rSCAN run on tetragonal AgAlCdMnO4 (space group I-4) finished: magnetization M = 0.6 μ_B/atom
DFT-r2SCAN run on orthorhombic Fe5Ru (space group Cmmm) finished: magnetization M = 2.4 μ_B/atom
HISS run on orthorhombic AgAl2Co4Cu (space group Cmmm) finished: magnetization M = 0.9 μ_B/atom
DFT-r2SCAN run on monoclinic Ca2Ni2V (space group C2/m) finished: magnetization M = 0.0 μ_B/atom
AM05 run on rhombohedral Ba2FeLi (space group R3m) (remark: not the ground state) finished: magnetization M = 0.6 μ_B/atom
DFT-r2SCAN run on Heusler GaNi2Ta, keeping the HfNi2Ga lattice finished: magnetization M = 0.0 μ_B/atom
DFT-PBEsol run on Li2ReBr4Cl2 (space group P-1) (remark: not the ground state) finished: magnetization M = 0.3 μ_B/atom
DFT-PBEsol run on tetragonal Co2FeMn (space group P4/mmm) finished: magnetization M = 2.2 μ_B/atom
DFT-r2SCAN run on Fr2Mn2BrCl5 (space group Amm2), +1.6% uniaxial strain along [100] (remark: not the ground state) finished: magnetization M = 1.0 μ_B/atom
DFT-PBEsol run on cubic CrIr3 (space group Pm-3m), +1.5% equibiaxial strain in (110), other strain components zero finished: magnetization M = 0.3 μ_B/atom
DFT (LDA) run on RuNO2F6 (space group Cmmm), at 6 GPa finished: magnetization M = 0.3 μ_B/atom
rSCAN run on tetragonal As4BeGeMnSi (space group I-4) finished: magnetization M = 0.6 μ_B/atom
DFT (LDA) run on NaTiSe2 (space group I-4m2) finished: magnetization M = 0.1 μ_B/atom
TM run on zinc-blende MnTe, keeping the MgTe lattice finished: magnetization M = 2.5 μ_B/atom
SOGGA run on MnGa (space group P213), at 5 GPa finished: magnetization M = 0.9 μ_B/atom
WC run on tetragonal AlFeMn2 (space group P4/mmm), keeping the Mn2FeGa lattice finished: magnetization M = 1.4 μ_B/atom
MS-B86bl run on tetragonal AuNiPt8 (space group P4/m) (remark: doubtful) finished: magnetization M = 0.2 μ_B/atom
DFT-HSE06 run on tetragonal AgEuFTe (space group P4/nmm), keeping the EuAgSeF lattice finished: magnetization M = 1.8 μ_B/atom
TPSS run on hexagonal Al3Si2Ti3Zn (space group P-62m), keeping the Sc3ZnAl3Si2 lattice finished: magnetization M = 0.1 μ_B/atom
mBEEF run on trigonal CuF6LiSr (space group P312), uniaxial strain ∥ [1-100]: +2.25% finished: magnetization M = 0.2 μ_B/atom
LDA+U run on orthorhombic BaMo2O4 (space group Imma) finished: magnetization M = 0.0 μ_B/atom
PBEsol+U+SOC run on PbCr2O6 (space group P-31m) finished: magnetization M = 0.3 μ_B/atom
DFT-r2SCAN run on Ti3Co2Ag (space group P4/mmm) finished: magnetization M = 0.5 μ_B/atom
r2SCAN-L run on TiNbO4 (space group I-4m2) finished: magnetization M = 0.1 μ_B/atom
DFT-r2SCAN run on tetragonal CaMo2O4 (space group I41/amd), +3.6% axial strain along [100] at fixed cross-section finished: magnetization M = 0.0 μ_B/atom
mBEEF run on rhombohedral F6MgRh (space group R-3) finished: magnetization M = 0.1 μ_B/atom
r2SCAN+rVV10 run on trigonal Ag2CoInPd (space group P3m1), under biaxial strain of +1.6% in the (0001) plane finished: magnetization M = 0.4 μ_B/atom
DFT-r2SCAN run on D019 GeMn3, under biaxial strain of +2.4% in the (0001) plane finished: magnetization M = 2.7 μ_B/atom; vs observed: unstrained GeMn3 (D0_22, I4/mmm): saturation moment per atom 0.23 μB (298 K, composition Mn3.4Ge)
DFT-HSE06 run on tetragonal Ge4HfNi2V (space group P4mm) finished: magnetization M = 0.3 μ_B/atom
DFT (LDA) run on ThCr2Si2-type Co2LaP2 (space group I4/mmm), at 4 GPa finished: magnetization M = 0.2 μ_B/atom; vs observed: Co2LaP2 (tetragonal, I4/mmm) at ambient pressure: saturation moment per atom 0.156 μB (magnetic measurement)
DFT-PBEsol run on full-Heusler Co2FeGe, uniaxial strain ∥ [110]: +2.4% finished: magnetization M = 1.3 μ_B/atom; vs observed: unstrained Co2FeGe (Fm-3m): saturation moment per atom 1.39 μB (at 4.2 or 5 K)
DFT-HSE06 run on B2 CoSi, +1% axial strain along [001] at fixed cross-section finished: magnetization M = 0.5 μ_B/atom